- Cu2MoI2Cl3 (Amm2): r²SCAN+rVV10 formation energy -0.70 eV/atom
- K2PdBrF3 (Pma2): r²SCAN+rVV10 formation energy -2.10 eV/atom
- molybdenum ruthenium hydride (Mo3Ru3H5) (P3m1): r2SCAN formation energy -0.03 eV/atom
- Lu6O7S2 (P-3m1): r2SCAN formation energy -3.56 eV/atom
- lithium silver chloride (LiAgCl2) (P6_3mc): r2SCAN formation energy -1.33 eV/atom
- U2TaC3 (P-6m2): r2SCAN formation energy -0.48 eV/atom
- RbTl2SbF6 (P1): r²SCAN+rVV10 formation energy -2.38 eV/atom
- TlGdCu2F8 (I422): r2SCAN formation energy -2.69 eV/atom
- Nb-Os compound NbOs (Pm-3m): PBE formation energy -0.11 eV/atom
- cesium chromium vanadium fluoride (CsCrVF6) (Imma): r²SCAN+U formation energy -3.11 eV/atom
- HgIBr (P21): r²SCAN+rVV10 formation energy -0.38 eV/atom
- bismuth niobium oxide (BiNbO4) (Pnna): r2SCAN formation energy -2.30 eV/atom
- Na-Au-In compound NaAuIn2 (Cmcm): r2SCAN formation energy -0.38 eV/atom
- Fe-Co-Pd compound Fe3Co3Pd2 (R-3m): r2SCAN formation energy 0.04 eV/atom
- VOF2 (P4/nmm): r²SCAN+U formation energy -2.84 eV/atom
- Mg3As2 (P-4m2): BEEF-vdW formation energy -0.57 eV/atom; vs experiment: Mg3As2 (phase not stated): formation enthalpy = -88.8 kcal/mol (298 K)
- nickel cobalt selenide (NiCoSe2) (P-4m2): r2SCAN formation energy -0.27 eV/atom
- sodium ruthenium oxide (Na3RuO4) (P2/c): PBE formation energy -1.39 eV/atom
- rubidium silver sulfide (RbAgS) (P6_3/mmc): r²SCAN+rVV10 formation energy -0.78 eV/atom
- CaCd2Ge2 (I4/mmm): r2SCAN formation energy -0.28 eV/atom
- Ta-Ni compound Ta2Ni3 (I4/mmm): r2SCAN formation energy -0.20 eV/atom
- KLiMoO4 (P63): r2SCAN formation energy -2.31 eV/atom
- gadolinium zinc silicide (Gd2ZnSi2) (P4/mbm): r2SCAN formation energy -0.67 eV/atom
- La2AuIn (Fm-3m): PBE formation energy -0.59 eV/atom